Simulation summary

compound, symmetry, system, method, remark, result
Pd2PtAg, Cmmm, -, r2SCAN, -, field gradient's asymmetry (Ag) 0.31
MoCr2Si6, C222, -, HSE06 + spin-orbit coupling, -, undoped conductivity over relaxation time (600 K) 0.00019 ×10¹⁸ per Ω m s; undoped conductivity over relaxation time (900 K) 0.013 ×10¹⁸ per Ω m s
hexagonal ordered InSe₀.₇₅S₀.₂₅, No. 186, -, r²SCAN and r²SCAN+rVV10, signs depend on the cell's orientation, electrons' part of the Pockels coefficient (r33) 0.00 pm/V
IrF₃ (011̄2) (R3̄c) grown on SiO₂ (101̄0) (P3₂21), -, -, r²SCAN+rVV10, -, shortest distance across 1.67 Å
tetragonal HfPtAu, No. 123, Mössbauer signal from 197Au nuclei, r2SCAN, -, quadrupole splitting (Au) -1.24 mm/s; field gradient Vzz (Au) -11.7 ×10²¹ V/m²; field gradient's asymmetry (Au) 0.00
triclinic Rb₂Fe₂Br₇, No. 1, -, r²SCAN+U+rVV10 shifted to the HSE06 gap, -, refractive index at long wavelengths 1.85; electronic permittivity 3.44; refractive index at 589 nm 2.03; birefringence at long wavelengths 0.057; birefringence at 589 nm 0.207; onset of direct absorption at 1 per μm 1.60 eV
6H-CdI2, P3m1, electrons, r²SCAN + spin-orbit coupling, -, Seebeck coefficient at 900 K (doping 1e+18 per cm³) -669 μV/K; Seebeck coefficient at 900 K (doping 1e+19 per cm³) -471 μV/K; Seebeck coefficient at 900 K (doping 1e+20 per cm³) -278 μV/K; Seebeck coefficient at 900 K (doping 1e+21 per cm³) -114 μV/K
tetragonal Sc₄TiAl₃, No. 123, -, r²SCAN + spin-orbit coupling, -, "orbital moments (spins along c, Sc) -0.003 μB; orbital moments (spins along a, Sc) -0.002 μB; orbital moments (spins along a, Ti) -0.016 μB"